DFT results

mohite (dicopper tin trisulfide), P = 6 GPa
functional: DFT (PBEsol)
minimum optical phonon frequency ω_min at the Γ point (imaginary modes negative): 45.30 cm-1

HfMo5Ga2 (P-4m2)
functional: DFT (r2SCAN)
minimum optical phonon frequency ω_min at the Γ point (imaginary modes negative): 101.4 cm-1

Hf2N2Se (P6_3/mmc), ε_biax = +1.5% in the (0001) plane
functional: DFT (PBEsol)
minimum optical phonon frequency ω_min at the Γ point (imaginary modes negative): 52.80 cm-1

TiRu4Al3 (I4/mmm)
functional: MACE-MPA-0 (machine-learned potential)
minimum optical phonon frequency ω_min at the Γ point (imaginary modes negative): 133.5 cm-1

FeB-type titanium monosilicide (Pnma), (001) biaxial strain, ε_∥ = +1%, ε_⊥ = 0
functional: DFT (r2SCAN)
minimum optical phonon frequency ω_min at the Γ point (imaginary modes negative): 172.3 cm-1

pseudowollastonite-type strontium metasilicate
functional: DFT (PBEsol)
minimum optical phonon frequency ω_min at the Γ point (imaginary modes negative): 85.62 cm-1
average electronic part of the relative permittivity: 2.815
orientationally averaged refractive index in the long-wavelength limit: 1.678
measured: refractive index 1.637 (at 589 nm, greatest principal value)

carbon oxysulfide (R3m), P = 3 GPa
functional: MACE-MPA-0+D3(BJ) (machine-learned potential)
minimum optical phonon frequency ω_min at the Γ point (imaginary modes negative): 101.8 cm-1

beta-silicon nitride, applied [0001]–[11-20] shear of +2.25%
functional: DFT (r2SCAN)
minimum optical phonon frequency ω_min at the Γ point (imaginary modes negative): 185.1 cm-1